At the r2SCAN meta-GGA level, Ge at the Ti position (GeTi) in AlNTi2 [P63/mmc, #194] (remark: not checked against measurements) shows a solution energy of Ge relative to bulk Ge and bulk Ti of 3.78 eV.